| compound | symmetry | case | functional | remark | result |
|---|---|---|---|---|---|
| cubic GaAl₃P₄ | P-43m | Znᵢ center, ordered phase of the alloy | HSE06 | a further charge may be stable; a lower state may be missing; the guest may have taken a host atom's site; this method missed its lab check | lowest stable charge state q 0.00 e |
| orthorhombic rhodium monosilicide | Pnma | Ta_Si center | r2SCAN | not checked against measurements | Ta impurity formation energy, referenced to bulk Ta and bulk Si 2.15 eV |
| homogeneous gas-phase protolytic reaction between Ni(CH₂CHCH₂)₂ and CH₃CH₂OH producing Ni(CH₂CHCH₂)(CH₃CH₂O) and CH₃CHCH₂ | - | - | PW6B95-D3(BJ)//ωB97X-D3(BJ) | the same calculation in ωB97M-V missed its lab check on activation energies; the saddle lies below the separated products | activation enthalpy at 298 K relative to the separated reactants on the singlet surface 49.2 kJ mol⁻¹ |
| hexagonal osmium | P6₃/mmc | Cu substituting for Os at the I2 intrinsic stacking fault on (0001) | r2SCAN | not checked against measurements; the reference site may not be converged | E_seg at the site nearest the fault plane, negative for binding -0.449 eV |
| amorphous indium zinc oxide with an atomic In:Zn ratio of 1:2 | - | Zn atom (bonded to 4 O at 1.93 to 2.00 Å), no defects, quench #4 | HSE06 on r2SCAN geometries | such values missed their lab check; a learned potential made the glass | ⁶⁷Zn C_Q -14.7 MHz |
| O vacancy with added 2 F near the interface of SiO2 on Si0.5Ge0.5(001) strained to Si | - | at a depth of 0.3 Å in the Si₀.₅Ge₀.₅ from interface 1 | HISS | one site in one model; not checked against measurements | E_bind(2 F) referenced to free atoms, positive for binding, q = 0 for both initial and final states 9.86 eV; energy released on binding 2 free F atoms, EF = E_VBM of Si₀.₅Ge₀.₅ 9.86 eV; binding energy of 2 F atoms with respect to free atoms, positive for bound, Fermi level at the middle of the Si₀.₅Ge₀.₅ band gap 9.86 eV; energy to remove 2 F atoms to the free-atom limit, Fermi level at the bottom of the Si₀.₅Ge₀.₅ conduction band 9.86 eV |
| C_Al in NiAl(100) (Al-terminated, top-plane site) | - | structural relaxation displaces carbon from the site | BEEF-vdW on rescaled rev-vdW-DF2 geometries | the same calculation in rev-vdW-DF2 missed its lab check on pure metals; the clean slab may be magnetic | substitutional defect formation energy (μ_C from gaseous CH₄ minus 2 H₂, μ_Al from bulk solid Al) 2.64 eV |
| 3C-gallium monophosphide | - | Ir_Ga center | r2SCAN with HSE06 band edges | spin-orbit coupling matters here, and is left out; less sure for a partly filled d or f shell; a charge may not be stable | E(+2/+1) - E_VBM 0.17 eV; E_CBM - E(+2/+1) 2.09 eV |
| otherwise H-passivated Ge(110) surface | - | reaction AsH2* + H* → AsH* + H2(g) (elimination from an adsorbed fragment; the group's H leaves with the other site's H) at two bonded surface atoms (Ge-AsH2 and Ge-H), 1.36 nm² slab cell | transition-state theory on HSE06-D3(BJ)//r2SCAN+rVV10 | not checked against measurements | log10 k (k in s⁻¹) at 300 °C -1.8; log10 k (k in s⁻¹) at 400 °C 0.6; log10 k (k in s⁻¹) at 500 °C 2.3 |
| NiSi | Pnma | P migration by the interstitial mechanism, at rest P takes a site of Si and pushes that atom out, in the fastest direction, along [010], under 1 bar each of PH3 and H2, as if the solution stayed dilute and no compound formed | RPBE + harmonic transition-state theory on rescaled r2SCAN geometries and vibrations | not checked against measurements; the lowest interstitial has a host atom off its site, which may take a high barrier to reach; in the undisturbed crystal it would dissolve less, bind to vacancies much more strongly and perhaps move faster; one saddle of the network is mostly a move of host atoms, with an assumed prefactor; reaching this path from the most stable site may cost more | base-10 logarithm of the permeability in atoms per meter per second at 100 °C -32.6; base-10 logarithm of the permeability in atoms per meter per second at 400 °C -8.0; base-10 logarithm of the permeability in atoms per meter per second at 800 °C 3.7 |
| interstitial O near the interface of amorphous Hf0.5Zr0.5O2 on amorphous SiO2 | - | 5.8 Å into the amorphous Hf0.5Zr0.5O2 from interface 2, bonded to 2 O at charge +2, bonded to 1 Hf + 2 Zr at charge -2, Fermi level at the VBM of amorphous Hf0.5Zr0.5O2, against O2 molecules | HSE06 | one site in one model; the defect moves or rebonds away from this site; not converged with the cell's size; its depth differs with its charge; not checked against measurements | formation energy of the defect with charge q = -2 4.59 eV |
| amorphous gallium zinc oxide with an atomic Ga:Zn ratio of 1:2 | - | 12 O atoms (those within 4 Å of the defect) at interstitial H (charge -1; as H on metal; nearest metals Zn at 1.6 Å, Zn at 1.6 Å, Ga at 3.0 Å, Zn at 3.5 Å and Zn at 3.6 Å) | r2SCAN | not checked against measurements; a learned potential made the glass; usually not the lowest form at this charge; includes a lasting rearrangement of the glass; without the cell's charged background, about 0.2 eV higher per unit of positive charge | initial-state ⟨EB(defect) − EB(no defect)⟩ for the O 1s level of the same atoms 0.05 eV |
| Si/Ti co-doped tetragonal HfO₂ (P42/nmc) with 6.25% Si and 6.25% Ti on the cation sites | - | unstressed, disorder represented by a single Hf₂₈Si₂Ti₂O₆₄ quasirandom cell | LDA | not checked against measurements; the tetragonal cell is distorted, and is tetragonal only on average | shortest pseudocubic lattice parameter 4.965 angstrom; intermediate pseudocubic lattice constant 4.978 angstrom; pseudocubic long-axis length 5.142 angstrom |
| the product complex of the gas-phase ligand exchange ReF6 + Al(CH3)2Cl → ReClF5 + Al(CH3)2F | - | doublet | ωB97M-V//ωB97X-D3(BJ) | not checked against measurements; strong spin-orbit coupling is left out | ΔH(298 K) relative to separated reactants -67.6 kJ mol⁻¹ |
| aqueous H₃PO₄ etch reaction that breaks the Ga-O bond of [Ga(OH)₃-OSi(OH)₃]⁻ (Ga-silicate model cluster) | - | 3 additional explicit H₂O, etchant at 1 mol L⁻¹, path starting with binding of the new group at the metal center | LC-ωPBE-D3(BJ)/SMD//B3LYP-D4 | this method missed its lab check; the metal has fewer neighbors than in many solids, so may react far more easily than its film; the metal may hold too few waters; ωB97M-V's barriers on metals are below measured ones; forms with a further bridge, which can be much lower, were left out | Gibbs free energy of activation ΔG‡ at 25 °C for the greatest climb from the reactants or any previously reached minimum 38.5 kJ mol⁻¹; log₁₀(k_TST/s⁻¹) per bond (25 °C, [etchant] = 1 M) 6.1 |
| reaction of adsorbed AlI₂ with adsorbed CuI to form adsorbed AlI₃ and an adsorbed copper atom on Al/Cu-terminated η2-CuAl(001), with cell axes ordered b < c < a | - | - | r2SCAN+rVV10//rev-vdW-DF2 | this method puts whole depositions too far uphill | energy of reaction with all species adsorbed separately 0.53 eV |
| CH₂OH on F-precovered Mo(321) (10.8 F/nm²) | - | simulation cell of 1.11 nm² in the surface plane | r2SCAN+rVV10//rev-vdW-DF2 | the same calculation in rev-vdW-DF2 missed its lab check on clean surfaces | formation energy E_f with respect to gaseous CH₄, H₂O and H₂ 1.49 eV; ΔE_ads relative to the clean surface (positive = weaker adsorption) 1.25 eV |
| CH3CH2CH2C adsorbed on Mo/Si-terminated tetragonal MoSi2(110) | - | - | RPBE//rev-vdW-DF2 | the same calculation in rev-vdW-DF2 missed its lab check | formation energy relative to CH₄(g) and H₂(g) 3.38 eV |
| tetragonal GaAlSb₂ | P-4m2 | As_Sb center, ordered structure, atoms exchanged with the bulk elements | rev-vdW-DF2 with HSE06 band edges | not checked against measurements | formation energy for EF in the middle of the band gap -0.50 eV; most stable charge state with the Fermi level at midgap 0.00 e |
| Ga on As's site near the interface of pseudomorphic In0.5Ga0.5As on InP(001) | - | 3.8 Å into the In0.5Ga0.5As from interface 1, at a site bonded to 2 Ga + 2 In | HSE06 | one site in one model | net spin polarization N↑ − N↓ in charge state -2 0.00 μ_B; Ga–Ga bond length, the shortest bond of the Ga atom, in charge state -2 2.393 angstrom; intrinsic atomic orbital charge, Ga atom, q = -2 -0.46 e |
| short-circuited Mo(110)/wurtzite Al₀.₆₇Sc₀.₃₃N(0001)/Mo(110) capacitor | - | 8 cation planes thick, ordered alloy with zigzag chains of the rarer cation, bcc Mo strained to fit the film, abrupt single-domain model, with Pt in place of the metal of the electrode's first plane at its top interface, polarized toward the top interface | TASK on r2SCAN+rVV10 geometries | not checked against measurements; an electrode reconstructed | top-interface electron Schottky barrier shift with respect to the unmodified interface 0.22 eV |
| the aqueous cleavage of the Si-N bond of Si(NH2)F2-N(SiH3)2 (a cluster model of silicon nitride) by HF with HCl | - | 3 further explicit waters, etchant at 1 mol/L, its parts already together, associative path | PBE0-D3(BJ)/SMD//B3LYP-D4 | this method missed its lab check | G_rel of the 4th intermediate (adduct, 25 °C, separated reactants as reference) -62.7 kJ mol⁻¹; ΔGPC relative to isolated reactants (T = 25 °C) -79.7 kJ mol⁻¹ |
| bare (010) β-Ga₂O₃ | - | C atom (in C5H7O2; bonded to 3 H and C; one of 2 alike) of reacted acetylacetone (enol) (split into C5H7O2 (on Ga) and H (on O)), areal coverage of 0.73 per square nanometer | PBEsol ΔSCF on r2SCAN+rVV10 geometries | not checked against measurements; the surface is metastable, as it has a lower form; other products may be lower | ΔBE(C 1s) relative to the C bonded to 3 H and C in gaseous acacH, average of 2 such atoms -0.04 eV |
| amorphous In-Ga-Zn oxide (In:Ga:Zn = 4:1:1) | - | In atom (bonded to 6 O at 2.13 to 2.53 Å), defect-free, quenched sample 7 | HSE06 on r2SCAN geometries | such values missed their lab check, which had only other elements; a learned potential made the glass | ¹¹⁵In nuclear quadrupole coupling constant (C_Q) 179 MHz |